Simulation summary

r2SCAN+rVV10 gives initially bare 4H-SiC(11-20), after adsorbing 1.9 H per nm² (1.07 nm² cell) (remark: this method missed its lab check on level shifts) a vacuum potential energy step change from the unmodified surface, relative to the deep-slab potential of -0.16 eV.

r²SCAN gives a substitutional gold impurity at the gallium site (AuGa) in Ga7AlAs8 (space group F-43m, No. 216) (an ordered alloy, on the 4a site with 4 As neighbours at a mean 2.46 Å) a QTAIM charge of the Au atom with the defect in the -1 charge state of -0.28 e and a QTAIM charge of the Au atom with the defect in the -2 charge state of -0.32 e.

G0W0@ωB97X-D3(BJ)//ωB97X-D3(BJ) gives gaseous RuOBr (name: bromooxoruthenium) (remark: not checked against measurements; a ground state's spin is unsure) an ionisation energy of occupied level 7, counted from the highest, degenerate levels grouped of 11.2 eV, an ionisation energy of occupied level 8, counted from the highest, degenerate levels grouped of 11.5 eV, an ionisation energy of occupied level 9, counted from the highest, degenerate levels grouped of 11.6 eV, an ionisation energy of occupied level 10, counted from the highest, degenerate levels grouped of 12.0 eV, an ionisation energy of occupied level 11, counted from the highest, degenerate levels grouped of 12.7 eV and an ionisation energy of occupied level 12, counted from the highest, degenerate levels grouped of 12.9 eV.

optB88-vdW//rev-vdW-DF2 gives C adatom on Mo(321) precovered with 9.0 C atoms per nm² (1.11 nm² cell) (remark: the same calculation in rev-vdW-DF2 missed its lab check on clean surfaces; the surface itself rearranges; the search may have missed a lower arrangement of the layer; may include a further rebuilding of the surface) an E_f (vs. CH4(g), H2(g)) of 0.90 eV and an E_ads − E_ads(clean surface), positive if weaker of -0.13 eV.

HSE06 at r2SCAN's lattice gives a substitutional nitrogen impurity at the oxygen site next to a substitutional strontium impurity at the zirconium site (NO–SrZr) in monoclinic ZrO2 (space group P21/c, No. 14) (charge -1, at a 3-fold site of O, C1 symmetry, local vibrational mode: the only one, mainly a stretch of O-N) (remark: its lab check passed, but had no case like this; may lie within the host's longitudinal optical band) a harmonic vibrational frequency of 904 cm^-1.

r2SCAN+rVV10 predicts that AlEt3 adsorbed on GaN(0001), with OH on three in four of the top Ga atoms and H2O on the rest (coverage 0.95 per nm², intact) (remark: the slab has an unscreened polarization field; the surface is metastable, as it has a lower form; at best metastable, as a reacted form is lower in r2SCAN+rVV10) has a shortest Al(adsorbate)-O(surface) bond length of 1.94 angstrom and a largest change in Al-C bond length on adsorption of 0.061 angstrom.

HSE06 predicts that a substitutional carbon impurity at the arsenic site next to a substitutional carbon impurity at the arsenic site (CAs–CAs) in CuAu-I ordered InGaAs2 (an ordered alloy, in its lowest form at each charge) (remark: the pair may not be bound; not checked against measurements) has a formation energy change ΔE_form at the VBM for defect charge -2 and a -1.5% hydrostatic change in cell volume of -358 meV, a strain-induced shift in formation energy under -2% in-plane biaxial strain on (001), q = -2, EF = E_VBM of -671 meV, a ΔE_form (-1% strain, uniaxial stress ∥ [100] of tetragonal cell, q = -2, EF at VBM, most stable orientation) of -249 meV and a ΔE_form (+1% strain, uniaxial stress ∥ [100] of tetragonal cell, q = -2, EF at VBM, most stable orientation) of 73 meV.

HSE06 (relaxed in HSE06) predicts that F_O in amorphous In-Ga oxide (In:Ga = 3:1) (remark: a learned potential made the glass; not checked against measurements; the sites that gave a value needn't be typical; some of the neutral vacancies are shallow in r2SCAN, and may ionise in a larger cell) has a standard deviation over sites of the Fermi level, counted upwards from the conduction band minimum, at which the ion takes two electrons and parts into a neutral O vacancy and a distant ion (charge +1) of 0.20 eV.

harmonic transition-state theory on r2SCAN+rVV10//rev-vdW-DF2 gives the reaction MoI4* → MoI3* + I* on Si-terminated tetragonal MoSi2(112) precovered with 7.3 H per nm² (1.24 nm² cell) (remark: the same calculation in rev-vdW-DF2 missed its lab check on clean surfaces' barriers; the surface itself rearranges; the layer rearranges into a higher form than its reference, and a lower one may exist; it may split as it lands; may be too fast, as any rise to the separated fragments isn't counted) a log10 k_fwd (s⁻¹) at 200 °C of 9.8, a log10 k_fwd (s⁻¹) at 300 °C of 10.3 and a log10 k_fwd (s⁻¹) at 400 °C of 10.6.

rev-vdW-DF2 gives Al(CH3)2Cl on Al/Ir-terminated IrAl(110) with 7.8 preadsorbed Cl atoms/nm² (1.02 nm² cell) (remark: the surface itself rearranges; the layer rearranges into a higher form than its reference, and a lower one may exist; an adsorbed state may be short-lived; it may split as it lands) a sum of net atomic Bader charges over the adsorbate of -0.09 e, a ΔΦ_ads of 0.16 eV and a highest unscaled harmonic adsorbate frequency ω_max of 3055 cm^-1.

ωB97M-V/SMD//B3LYP-D4 gives the aqueous hydrolysis of the silicon model compound SiF3-SiH(SiH3)2 at the Si-Si bond (3 further explicit waters, in pure water, associative path) (remark: this method missed its lab check) an electronic energy ΔE of the prereaction complex referenced to the free reactants of -28.0 kJ mol⁻¹, a TS1 electronic energy relative to the free reactants (Si-O bond forms) of -25.8 kJ mol⁻¹, an Eel(INT1, adduct) − Eel(separated reactants) of -38.4 kJ mol⁻¹, an Eel(TS2, Si–O forming) − Eel(separated reactants) of -17.6 kJ mol⁻¹, an electronic energy of the adduct intermediate IM2 with respect to the separated reactants of -36.1 kJ mol⁻¹ and an electronic energy of the third transition state (Si–O bond breaking with hydrogen transfer) with respect to the isolated reactants of -18.8 kJ mol⁻¹.

r2SCAN molecular dynamics gives the recoil ejection of ZnCl from the surface of rearranged form of amorphous InGaZnO4 with OH, then modified (added HCl: 5.2 per nm²) (kick along the outward normal to the group ZnCl as a whole, which has 1 Zn-O and 2 Zn-Cl bonds to the surface and whose Zn lies 1.47 Å below the highest atom, 1.16 nm² cell at 0 K, one trajectory after a recoil of 4.243 eV) (remark: a learned potential made the glass) an increase in potential energy at t = 19.3 fs of 0.66 eV, an increase in potential energy at t = 40.3 fs of 1.57 eV, an increase in potential energy at t = 65.8 fs of 2.26 eV, an increase in potential energy at t = 106.3 fs of 2.76 eV, an increase in potential energy at t = 154.3 fs of 2.94 eV and an increase in potential energy at t = 223.3 fs of 2.67 eV.

LAK on r2SCAN geometries gives a Ga atom (bonded to 4 O; to 5 O without the defect; 2.63 Å from the defect) at an O vacancy (charge +2; the missing O was bonded to 2 Ga and 1 Zn; nearest metals Zn at 1.6 Å, Ga at 2.2 Å, Ga at 2.6 Å, Zn at 3.2 Å and Ga at 3.3 Å) in amorphous Ga-Zn oxide (Ga:Zn = 1:1) (remark: such values missed their lab check; a learned potential made the glass; includes a lasting rearrangement of the glass) a NQCC C_Q for Ga-71 of 15.2 MHz.

RPBE on rescaled rev-vdW-DF2 geometries gives Sc occupying a single Al vacancy 2.7 Å below the γ-TiAl(110) surface with Al termination (indices of the four-atom cell) (remark: the same calculation in rev-vdW-DF2 missed its lab check on pure metals) a Sc_Al defect formation energy with chemical potentials from solid Sc and solid Al of 1.51 eV and a solute segregation energy (zero at the corresponding site 5.5 Å deep, negative where this site is more stable) of -0.06 eV.

LAK on r2SCAN geometries gives an O atom (bonded to 2 In and 1 Ga; 3.34 Å from the defect) at an O vacancy (charge +2; the missing O was bonded to 2 In and 1 Ga; nearest metals In at 2.2 Å, In at 2.2 Å, Ga at 2.9 Å, In at 3.1 Å and Ga at 3.2 Å) in a-InGaO (In:Ga = 2:1) (remark: such values missed their lab check; a learned potential made the glass) a ¹⁷O quadrupolar coupling constant C_Q of 2.99 MHz.

r2SCAN+rVV10 predicts that the band of the C-O stretch of O bonded to C and Ru (mixed with the C-C stretch of CH bonded to two C and Ru; the lower in wavenumber of 2 such; one mode per cell) at the reacting site after the step Cu(acac)2 → Cu(acac)* + acac* on bare Ru(0001) (1.0 nm² cell) (remark: such values missed their lab check in r2SCAN+rVV10; the product may have lower forms) has a harmonic frequency of 1292 cm^-1 and a vibrational wavenumber in the harmonic approximation with hydrogen exchanged for deuterium of 1287 cm^-1.